Calculated properties

## Sr9Te2SeC9 (P-62m), on the lattice of Ca9Te2SeC9
r²SCAN results
mean electron effective mass: 1.27 electron masses

## Sn$_{2}$GaAlSr$_{2}$H$_{2}$ (P3m1)
r²SCAN results
mean electron effective mass: 0.26 electron masses

## ordered Hf$_{0.75}$Zr$_{0.25}$O$_{2}$ (P$\bar{4}$m2), (001) biaxial strain, ε = -3%
r²SCAN results
mean electron effective mass: 1.21 electron masses

## AlFeNbMg (F$\bar{4}$3m), fixed MgNbRuAl cell
GGA-PBEsol results
mean electron effective mass: 0.38 electron masses

## PdS$_{5}$ (C2/m)
r²SCAN results
remark: doubtful: it relaxed to a cell whose proportions differ from the given one's by over 8%
mean electron effective mass: 0.33 electron masses

## PbCdSn2TeSe3 (C2)
r²SCAN results
remark: doubtful: the gap is so narrow that the bands may be inverted
mean electron effective mass: 0.17 electron masses

## Al$_{3}$B$_{2}$P$_{5}$ (I$\bar{4}$m2), fixed Al$_{3}$B$_{2}$As$_{5}$ cell
r²SCAN results
mean electron effective mass: 0.37 electron masses

## columbite-type tin(IV) oxide, -4.5% (100) biaxial strain, out-of-plane dimension fixed
optB88-vdW results
mean electron effective mass: 0.21 electron masses
experimental value: unstrained SnO2 (P42/mnm): electron mass = 0.3 m_e (density-of-states)

## C4H20Cl6Ir2O6 (P-1), +1.6% biaxial strain in the (001) plane
r2SCAN+D3(BJ)-ATM results
remark: doubtful
mean electron effective mass: 4.14 electron masses

## C$_{4}$H$_{10}$Br$_{2}$CuN$_{10}$ (P$\bar{1}$), under 4 GPa
r2SCAN+D3(BJ) results
remark: doubtful
mean electron effective mass: 4.78 electron masses

## Zr$_{2}$Sn$_{2}$S$_{7}$Se (P3m1)
r2SCAN+rVV10 results
mean electron effective mass: 0.68 electron masses

## CdPbSe$_{2}$ (Amm2)
TASK results
remark: doubtful: the gap is so narrow that the bands may be inverted
mean electron effective mass: 0.33 electron masses

## lanthanum orthotantalate (LaTaO$_{4}$) (I4$_{1}$/a), under 20 GPa
r²SCAN results
mean electron effective mass: 1.73 electron masses

## Mg2Hg3ZnS6 (P3m1), at 2 GPa
r²SCAN results
mean electron effective mass: 0.14 electron masses

## Cu$_{3}$YLa$_{2}$O$_{6}$ (C2/m)
r²SCAN results
remark: doubtful
mean electron effective mass: 0.75 electron masses

## carbon diselenide (CSe$_{2}$) (P4$_{2}$/mnm)
PBEsol+D3 results
remark: doubtful: it relaxed to a cell whose proportions differ from the given one's by over 8%
mean electron effective mass: 0.82 electron masses

## O1-NiO2 (P-3m1), +1.12% shear strain between [11-20] and [1-100]
LDA results
remark: doubtful
mean electron effective mass: 0.65 electron masses

## Mg$_{2}$Pb$_{4}$Se$_{5}$Te (P$\bar{3}$m1), (11$\bar{2}$0) biaxial strain, ε = +2.4%
r²SCAN results
mean electron effective mass: 0.28 electron masses

## ZnCdSr$_{2}$O$_{2}$Se$_{2}$ (P3m1), fixed Sr$_{2}$CdZnO$_{2}$S$_{2}$ cell
LAK results
mean electron effective mass: 0.27 electron masses

## COS (R3m), at 4.5 GPa
rVV10 results
mean electron effective mass: 1.25 electron masses

## C$_{6}$Al$_{2}$Cl$_{10}$N$_{2}$S$_{4}$ (P$\bar{1}$)
rVV10 results
remark: doubtful
mean electron effective mass: 1.82 electron masses

## thallium gallium ditelluride (TlGaTe$_{2}$) (Ama2)
HSEsol results
mean electron effective mass: 0.47 electron masses

## SnBe$_{2}$GePAs$_{3}$ (P1), under 0.5 GPa
GGA-PBEsol results
mean electron effective mass: 0.30 electron masses

## Ni$_{4}$Zr$_{3}$Sb$_{2}$As$_{2}$ (I$\bar{4}$2m)
r²SCAN results
mean electron effective mass: 0.43 electron masses

## Sc2CF2 (R-3m)
HSE06+D3(BJ) results
mean electron effective mass: 0.64 electron masses

## ordered InSe$_{0.5}$S$_{0.5}$ (P$\bar{6}$m2)
r2SCAN+D4 results
mean electron effective mass: 0.16 electron masses

## UCdO4 (R-3m), +4.5% biaxial strain in the (0001) plane, other dimensions held
HSE06 results
mean electron effective mass: 3.55 electron masses

## C$_{2}$H$_{6}$N$_{4}$Se$_{2}$ (P2$_{1}$/c)
LDA results
mean electron effective mass: 3.75 electron masses

## Mo$_{2}$W$_{2}$Se$_{3}$Te$_{5}$ (P3m1), -4.5% (0001) biaxial strain, out-of-plane dimension fixed
r2SCAN+rVV10 results
mean electron effective mass: 0.41 electron masses

## AlBaBO$_{3}$F$_{2}$ (P6$_{3}$/m), under 12 GPa
HSE06 results
mean electron effective mass: 0.90 electron masses

## α-aluminum trihydride, under 15 GPa
GGA-PBEsol results
mean electron effective mass: 0.33 electron masses

## Pt$_{2}$SnS$_{4}$Se$_{2}$ (P3m1), (0001) biaxial strain, ε = -0.75%
rev-vdW-DF2 results
mean electron effective mass: 0.50 electron masses